DFT results

* Cu4Ge2Hf3 (#189), under uniaxial strain of +3.6% in the [11-20] direction: LAK density of states within about 0.2 eV of the Fermi level 0.343 states/eV per atom
* Hf2W (#65), under uniaxial strain of +2.4% in the [010] direction: GGA-PBEsol density of states within about 0.2 eV of the Fermi level 1.352 states/eV per atom, energy relative to the unstrained cell 5.481 meV/atom, uniaxial stress, positive in tension 3.959 GPa
* C4NbTiW2 (#25): GGA-PBE density of states within about 0.2 eV of the Fermi level 0.678 states/eV per atom
* WTaSe4 (P-6m2): rev-vdW-DF2 density of states within about 0.2 eV of the Fermi level 0.446 states/eV per atom
* Ca2CuO2Cl2 (CCOC) (#139), (001) plane strained biaxially by +2.4%: GGA-PBEsol density of states within about 0.2 eV of the Fermi level 0.146 states/eV per atom, energy relative to the unstrained cell 10.70 meV/atom, mean in-plane stress, positive in tension 4.536 GPa
* α′-Ag3In, +1.5% (110) biaxial strain, out-of-plane dimension fixed: revTPSS density of states within about 0.2 eV of the Fermi level 0.292 states/eV per atom, mean Fermi velocity 12.33 10⁵ m/s, energy relative to the unstrained cell 5.529 meV/atom, mean in-plane stress, positive in tension 3.410 GPa
* Rb (elemental rubidium) (#229), under uniaxial strain of +1% in the [001] direction: r²SCAN+D3(BJ) density of states within about 0.2 eV of the Fermi level 0.820 states/eV per atom, mean Fermi velocity 8.158 10⁵ m/s, energy relative to the unstrained cell -0.057 meV/atom, uniaxial stress, positive in tension -0.015 GPa
* HfSSeSn2Te4, sheet: revPBE density of states within about 0.2 eV of the Fermi level 0.229 states/eV per atom
* O4TaTi (#65): r²SCAN density of states within about 0.2 eV of the Fermi level 0.449 states/eV per atom, spin polarisation near the Fermi level 71.42 %, largest spin moment on one atom 0.451 μB
* In3LuMgTl3 (#115), (001) plane strained biaxially by -0.5%: r²SCAN density of states within about 0.2 eV of the Fermi level 0.461 states/eV per atom
* Hf2Nb (#164), under an applied pressure of 1 GPa: GGA-PBE density of states within about 0.2 eV of the Fermi level 0.965 states/eV per atom
* CNTi2 (#25), (100) plane strained biaxially by +1.2%: r²SCAN density of states within about 0.2 eV of the Fermi level 0.639 states/eV per atom, mean Fermi velocity 2.434 10⁵ m/s, energy relative to the unstrained cell 4.855 meV/atom, mean in-plane stress, positive in tension 6.341 GPa